Simulation summary

Formula; Symmetry; System; Method; Result
Sr3AsSb; Pmmn; -; DD-RSH-CAM; calculated band gap 1.5 eV
ordered ZrIn0.5Ga0.5; P4/mmm, no. 123; -; r2SCAN meta-GGA; "lattice constant a 3.078 Å; lattice constant c 8.565 Å; density 7.509 g/cm³; mean distance to the nearest neighbour 2.957 Å; mean distance from Ga to its 12 nearest neighbours 2.971 Å"
W-Ni compound W6Ni7; R-3m, no. 166; (10-11) surface, 4.0 Å thick film; HSE06 hybrid DFT; calculated band gap 0.0 eV
Bi2Pd; Fm-3m; (110) surface, 7.2 Å film; HSE06 hybrid DFT; work function 4.3 eV